DFT results

Q: What does PBEsol give for randomly distributed substitutional Sn on Al sites in copper dialuminide (CuAl2) in I4/mcm, No. 140 (concentration 37% on the aluminum sublattice, 24.8 per 100 sites overall)?
A: The typical distance from Sn to the nearest Sn is 3.09 Å, the typical distance from Sn to the nearest Cu is 2.66 Å, the typical distance from Sn to the nearest Al is 2.91 Å, the typical distance from Cu to the nearest Cu is 2.52 Å, the typical distance from Cu to the nearest Al is 2.55 Å and the typical distance from Al to the nearest Al is 2.80 Å.